Computed values

a-HfO2 (6.7 OH/nm²), HfI4 adsorbed on a full inhibitor layer of trimethoxy(propyl)silane (bound by Si(nPr)(OMe)3 + H* → SiC5H13O2* + CH4O; 2.5 per nm²), 10 Pa gas pressure, 1.19 nm² cell | transition-state theory on HSE06-D3(BJ)//r2SCAN+rVV10 (remark: not checked against measurements; one patch of a glass that a learned potential made; with estimated vibrations) | log10 of the equilibrium fractional coverage by the intact molecule, ignoring reactions (250 °C) -7.4
nitrided SiO2 on the (0001) and (000-1) faces of 4H-SiC, Si atom (bonded to 4 C at 1.85 to 1.91 Å; 4.8 Å from the defect's centre; 5.8 Å into the 4H-SiC from the interface at the Si face (0001) of 4H-SiC) at interstitial H (charge -1; 2.5 Å into the 4H-SiC from the interface at the Si face (0001) of 4H-SiC) in a stack | HSE06 ΔSCF (remark: atoms' shifts narrowly missed their lab check; one small model of the interface; the frozen core made Si's shifts 12% too large in test molecules) | core-level Si 2p binding-energy shift (relative to the mean line inside the 4H-SiC without the defect) -0.48 eV
amorphous InGaO_x (In/Ga = 1/1), H atom (neighbours Ga at 1.61 Å (which has 3 O), In at 2.32 Å (5 O), In at 2.34 Å (4 O); nearest O at 2.71 and 2.82 Å) at an O vacancy holding two H (charge 0; as two H on metals; the missing O was bonded to 2 In and 1 Ga; nearest metals Ga at 1.9 Å, In at 2.1 Å, In at 2.2 Å, Ga at 3.6 Å and In at 3.7 Å) | HSE06 on r2SCAN geometries (remark: such values missed their lab check, which had only other elements; a learned potential made the glass) | quadrupole coupling C_Q of ²H 0.073 MHz | field-gradient asymmetry η 0.23
reaction Mo((CH3)3CN)(N(CH3)2)* → Mo(N(CH3)2)* + (CH3)3CN* on Si-terminated tetragonal MoSi2(112) | rev-vdW-DF2 (remark: this method missed its lab check; an earlier saddle may be higher; the saddle is mainly another motion than the bond's breaking) | activation barrier from the adsorbed reactant 1.37 eV
a parallel bilayer of WSe2 in AbA BcB stacking, under a vertical pressure of 4 GPa, sites lettered from the bottom, anions in capitals | rev-vdW-DF2 (remark: not checked against measurements) | valence band maximum relative to the vacuum above -5.023 eV | conduction band minimum relative to the vacuum above -3.931 eV
amorphous TiO2 with 4.1 OH per nm², reaction [C2H5O]* + HfCl4 → Cl* + [C2H5O]HfCl3 at a full inhibitor layer of ethanol (bound by EtOH + OH* → C2H5O* + H2O; 4.1 per nm²), 1.46 nm² cell, gas at 10 Pa | transition-state theory on r2SCAN+rVV10 (remark: not checked against measurements; a higher saddle may lie on the way; no saddle was found; one patch of a glass that a learned potential made; the adsorbed product is only the whole precursor, with a bridging ligand; the products lie above the transition state; with estimated vibrations) | log10 of the net rate per site in s⁻¹, ignoring competing reactions (150 °C) -0.6 | log10 of the net rate per site in s⁻¹, ignoring competing reactions (250 °C) 3.3 | log10 of the net rate per site in s⁻¹, ignoring competing reactions (350 °C) 4.1
Si(100)(2×1) with Cl–Si–Si–Cl dimers after replacement of Cl by F to a coverage of 3.4 × 10¹⁴ atoms/cm², recoil ejection of SiF from the surface, single trajectory, recoil energy 8.091 eV, whole SiF group kicked along the outward surface normal, 3 Si–Si bonds to the surface, group's Si atom 1.93 Å below the topmost atom, 1.18 nm² cell, 0 K | r2SCAN molecular dynamics | force pulling the SiF back (at 9.19 fs) 3.52 eV/Å | force pulling the SiF back (at 19.33 fs) 4.75 eV/Å | force pulling the SiF back (at 31.72 fs) 2.38 eV/Å | force pulling the SiF back (at 47.55 fs) 0.93 eV/Å | force pulling the SiF back (at 66.97 fs) 1.04 eV/Å | force pulling the SiF back (at 85.9 fs) 0.98 eV/Å
the aqueous cleavage of the Zr-N bond of Zr(OH)3-NHZr(OH)3 (a cluster model of the oxidised surface of a nitride of Zr) by water, 3 further explicit waters, in pure water, hydrolysis | r2SCAN-D4/SMD//B3LYP-D4 (remark: this method missed its lab check; the change with temperature is unreliable; rough, as its top isn't a saddle; the metal has fewer neighbors than in many solids, so may react far more easily than its film; the metal may hold too few waters; ωB97M-V's barriers on metals are below measured ones; forms with a further bridge, which can be much lower, were left out) | log10 of the Eyring rate per bond in s⁻¹ (80 °C, in pure water) 6.9 | log10 of the Eyring rate per bond in s⁻¹ (160 °C, in pure water) 8.3
tetragonal (P42/nmc) Hf0.5Zr0.5O2:Ga with Ga at a cation-site fraction of 6.25% and compensating V_O at an O-site fraction of 1.56%, coherent with the (001) plane of the polar phase at +1% biaxial strain, in its own most stable orientation, one SQS supercell (Hf15Zr15Ga2O63) | DFT (LDA) (remark: not checked against measurements; the tetragonal cell is distorted, and is tetragonal only on average) | mean optical permittivity 5.24
amorphous InGaZnO4 of low density (5.53 g/cm³), Ga atom (bonded to 3 O and 1 H; to 4 O without the defect; 1.67 Å from the defect) at an O vacancy holding one H (charge +1; as H on metal; the missing O was bonded to 1 Ga and 2 Zn; nearest metals Ga at 1.7 Å, Zn at 2.0 Å, Ga at 3.0 Å, Zn at 3.1 Å and Ga at 3.7 Å) | HSE06 on r2SCAN geometries (remark: such values missed their lab check; a learned potential made the glass; the sign means little, as η is near 1) | quadrupole coupling C_Q of ⁷¹Ga 15.1 MHz
polar o-phase (Pca21) Hf0.5Zr0.5O2 (110) film with 8 layers of metal ions and vacuum on both sides, peroxide-forming O adatoms at a coverage of 3 per 37 Å² on each side, polar axis along [001], Hf and Zr on alternating planes | r2SCAN+rVV10 (remark: not checked against measurements) | mean bond length of O bound to 3 cations (at the face with the higher vacuum level) 2.08 Å | mean Bader charge of O bound to 3 cations (at the face with the higher vacuum level) -1.29 e | mean bond length of peroxide O bound to 1 cation (at the face with the higher vacuum level) 2.00 Å | mean Bader charge of peroxide O bound to 1 cation (at the face with the higher vacuum level) -0.57 e | mean bond length of peroxide O bound to 2 cations (at the face with the higher vacuum level) 2.18 Å | mean Bader charge of peroxide O bound to 2 cations (at the face with the higher vacuum level) -0.60 e
gas-phase reaction Hf(CH3)2Cp2 + cyclo[NHSiH2NHSiH2] → Hf(NHSiH2NHSiH2CH3)(CH3)Cp2, second reactant: a molecular model of a silazane ring of two Si; surface modeled: silicon nitride | transition-state theory with Eckart tunneling on PW6B95-D3(BJ)//ωB97X-D3(BJ) (remark: not checked against measurements; a structure keeps a stray imaginary mode) | log10 of the rate constant in cm³ molecule⁻¹ s⁻¹ (100 °C, high-pressure limit) -22.6 | log10 of the rate constant in cm³ molecule⁻¹ s⁻¹ (200 °C, high-pressure limit) -21.5 | log10 of the rate constant in cm³ molecule⁻¹ s⁻¹ (300 °C, high-pressure limit) -20.7 | log10 of the rate constant in cm³ molecule⁻¹ s⁻¹ (400 °C, high-pressure limit) -20.2
gas-phase reaction SiCl3(CH2CH2CH3) + cyclo[NHSiH2NHSiH2] → SiCl2(CH2CH2CH3)(cyclo[NSiH2NHSiH2]) + HCl, second reactant: a molecular model of a silazane ring of two Si; surface modeled: silicon nitride | ωB97X-D3(BJ) (remark: a structure keeps a stray imaginary mode) | activation entropy at 298 K and 1 bar (from separated reactants, singlet path) -193.6 J/(mol K) | zero-point contribution to the activation enthalpy (from separated reactants, singlet path) 5.5 kJ/mol
gas-phase reaction Ti(NMe2)4(SMe2) → Ti(NMe2)4 + Me2S | PBE0-D3(BJ) (remark: not checked against measurements; a ligand is only loosely held) | bond dissociation enthalpy at 298 K 18.6 kJ/mol | reaction entropy at 298 K and 1 bar 152 J/(mol K)
the reaction BH2OC(CH3)(CHC(CH3)(O))* → acac* + BH2* on Mo(111), acac: acetylacetonate | harmonic transition-state theory on rev-vdW-DF2 (remark: this method missed its lab check on barriers) | log10 of the forward rate constant in s⁻¹ (200 °C) 9.8 | log10 of the forward rate constant in s⁻¹ (300 °C) 10.3 | log10 of the forward rate constant in s⁻¹ (400 °C) 10.7 | log10 of the backward rate constant in s⁻¹ (300 °C, per site at unit coverages) 3.3 | log10 of the reaction probability per collision from the gas (300 °C) 0.0
GeO2-covered Ge(001) (model #2), Ge atom (bonded to 2 O at 1.75 to 1.76 Å and 2 Ge at 2.41 to 2.42 Å; 2.5 Å into the Ge from the interface) in a stack | PBEsol ΔSCF on HSE06 geometries (remark: atoms' shifts narrowly missed their lab check; one small model of the interface) | core-level Ge 2p binding-energy shift (relative to the mean line inside the Ge) 0.52 eV | initial-state part of the Ge 2p shift (relative to the mean line inside the Ge) -0.11 eV | final-state (screening) part of the Ge 2p shift (relative to the mean line inside the Ge) 0.63 eV
(32-53)-twin boundary in A3-structured Ru | RPBE (remark: the same calculation in r2SCAN missed its lab check) | grain boundary energy 1.938 J/m²
α-cristobalite SiO2(101) terminated by 4.9 non-geminal single silanol groups per nm², reaction O-HfCl3* + N2H4 → O-HfCl2(NHNH2)* + HCl (co-reactant's ligand exchange; following O-H* + HfCl4 → O-HfCl3* + HCl; the grafted Hf is bonded to one O and one OH of the surface), 1.63 nm² supercell | transition-state theory on HSE06-D3(BJ)//r2SCAN+rVV10 (remark: r2SCAN+rVV10 missed its lab check on barriers; the products lie above the transition state; the saddle may be that of another motion) | log10 of the rate of crossing the barrier in s⁻¹ (from the gas at 1 Torr, per free site, 300 °C) 0.6 | log10 of the rate of crossing the barrier in s⁻¹ (from the gas at 1 Torr, per free site, 400 °C) 0.7 | log10 of the rate constant of crossing the barrier in s⁻¹ (from the adsorbed state, 100 °C) -5.2 | log10 of the rate constant of crossing the barrier in s⁻¹ (from the adsorbed state, 200 °C) -1.2 | log10 of the rate constant of crossing the barrier in s⁻¹ (from the adsorbed state, 300 °C) 1.5 | log10 of the rate constant of crossing the barrier in s⁻¹ (from the adsorbed state, 400 °C) 3.3
Ge-substituted InP (F-43m, In-site dopant fraction 6.25%, dopant concentration 1.2×10²¹ cm⁻³), neutral dopants in a periodic supercell, lattice constants fixed at the undoped r2SCAN+rVV10 values, without SOC | LAK on r2SCAN geometries (remark: not checked against measurements) | calculated band gap of the undoped host 1.605 eV
polar orthorhombic (Pca21) ZrO2 with La on 6.25% of the cation sites and Ta on 6.25% of the cation sites, (001) film at 0% biaxial strain, one quasi-random Zr28La2Ta2O64 cell | r2SCAN+rVV10 | effective coordination number of La 6.9 | mean bond length of La 2.376 Å | effective coordination number of Zr 6.7 | mean bond length of Zr 2.148 Å | effective coordination number of Ta 6.5 | mean bond length of Ta 2.044 Å
lone Sn atom on a substrate-free pristine 1T-PtSe2 single layer | HSE06+rVV10 on r2SCAN+rVV10 geometries (remark: the same calculation in r2SCAN+rVV10 missed its lab check; may not be converged) | binding energy (at its deepest site, against the free atom, positive if bound) 2.40 eV | energy relative to the free atom (at the transition state for passing through) -0.05 eV
gas-phase electron-impact dissociative ionization CoClBr + e⁻ → Cl⁺ + CoBr + 2e⁻ | r2SCAN-D4//ωB97X-D3(BJ) (remark: not checked against measurements) | thermochemical threshold energy at 0 K 17.32 eV
dissociative ionization of gaseous Zn(GeH3)Cl to ZnCl⁺ + GeH3 + 2e⁻ by electron impact | ωB97M-V//ωB97X-D3(BJ) (remark: not checked against measurements) | thermochemical threshold energy at 0 K 11.84 eV
a-Al2O3 (7.2 OH/nm²), Br atom (bonded to Ti; one of 2 alike) of intact adsorbed TiBr4, surface concentration Γ = 0.90 nm⁻² | r2SCAN+rVV10 (remark: one small patch, and a learned potential made the glass; the surface is metastable, as it has a lower form; partly dissociated, with a bond stretched by over 18%; a bond of the surface opens) | bond length Br-Ti 2.45 Å | height above the adsorbate-free surface's top heavy atom 2.2 Å
cyclo[CH(SiCl3)CHCHCHCH] on Si-terminated IrSi(011) (axes b < a < c) | r2SCAN+rVV10//rev-vdW-DF2 (remark: the same calculation in rev-vdW-DF2 missed its lab check on binding energies) | harmonic free energy of adsorption at 10 Pa (200 °C) -0.68 eV | harmonic free energy of adsorption at 10 Pa (300 °C) -0.37 eV | harmonic free energy of adsorption at 10 Pa (400 °C) -0.06 eV
gaseous AlCl3(NHMe2), name: trichloro(dimethylamine)aluminium | PBE0-D3(BJ)//ωB97X-D3(BJ) (remark: not checked against measurements) | vertical ionization energy 10.33 eV | adiabatic ionization energy (the cation is in loosely held pieces) 9.47 eV
Ge-doped tetragonal ZrO2 (P42/nmc) with 6.25% of the cation sites substituted, coherent with the (111) plane of the polar phase at +3% biaxial strain, in its own most stable orientation, one SQS supercell (Zr30Ge2O64) | r2SCAN+rVV10 (remark: this method missed its lab check; the tetragonal cell is distorted, and is tetragonal only on average) | mean static permittivity (at fixed strain) 34.8 | static permittivity normal to the film (at fixed strain, with its fourfold axis at about 55° to the film's normal) 25.6 | lowest principal static permittivity (at fixed strain) 19.5 | middle principal static permittivity (at fixed strain) 29.6 | highest principal static permittivity (at fixed strain) 55.4
B- and P-doped silica glass with B:P:Si = 3:2:14 (simulated as Si28B6P4O75), reaction Si-O + HF → Si-F + H-O of one molecule with one Si-O bond, for one representative 1.62 Å Si–O bond, attacked Si coordinated by 4 O, leaving O by 2 Si, Si–O–Si angle 143° | r2SCAN+rVV10 (remark: not checked against measurements; the glass is a bond-switching model) | energy of the molecule beside the bond before it reacts (relative to the free gas and the empty glass) -0.32 eV
NH2/NH-terminated β-Si3N4(0001) (6.0 and 6.0 nm⁻², respectively), reaction N-SiH2Cl* + NH2 → N-SiHCl* + NH3 (hydrogen abstraction by a radical; following N-H* + SiH2Cl2 → N-SiH2Cl* + HCl; the grafted Si is bonded to one NH of the surface), cell area 1.50 nm² | HSE06-D3(BJ)//r2SCAN+rVV10 with a ωB97M-V cluster correction (remark: not checked against measurements) | activation barrier (from the adsorbed state) 0.23 eV | transition-state energy (relative to the separated reactants) 0.02 eV | reverse barrier (from the adsorbed products) 1.01 eV | overall barrier (largest rise from any state to a later one, desorption included) 0.23 eV
bcc molybdenum (100) surface beneath a thin TiN film quenched from the melt, layer with 44 atoms nm⁻², mean of 2 structures, cell cross-section 159 Å² | PBEsol + Boltzmann transport (remark: the same calculation in r2SCAN missed its lab check; a learned potential made the layer; the bare face reconstructs in this cell; so thin a layer can crystallize, which makes the result depend on the cell; a lower electronic state was found but not used) | diffuseness 1 - p of electron scattering (share of drift momentum lost, 0 if specular) 0.719 | added resistivity times thickness per surface of a thick film 8.81 μΩ cm nm
*RhCl(CO)2 → *Rh(CO)2 + *Cl on CO*-precovered Rh(111), 7.9 CO* nm⁻², supercell area of 1.01 nm² | harmonic transition-state theory on optB88-vdW//rev-vdW-DF2 (remark: the same calculation in rev-vdW-DF2 missed its lab check on clean surfaces' barriers; an adsorbed state may be short-lived; the barrier may be too high, as the path starts above the reactants' lowest state; the layer rearranges into a higher form than its reference, and a lower one may exist; may be too fast, as any rise to the separated fragments isn't counted) | log10 of the forward rate constant in s⁻¹ (200 °C) 9.5 | log10 of the forward rate constant in s⁻¹ (300 °C) 10.2 | log10 of the forward rate constant in s⁻¹ (400 °C) 10.7
Si-H cleavage reaction between the HF2⁻ anion and SiGeSn in aqueous media (cluster model: Si(SiH3)(SnH3)(OH)-H), microsolvated by 3 additional H2O, c(etchant) = 1 mol/L, direct path without an adduct | LC-ωPBE-D3(BJ)/SMD//B3LYP-D4 (remark: this method missed its lab check; a lower path may exist) | Gibbs energy barrier at 25 °C (largest rise from the reactants or any minimum reached first) 127.6 kJ/mol | log10 of the Eyring rate per bond in s⁻¹ (25 °C, 1 mol/L of etchant) -9.6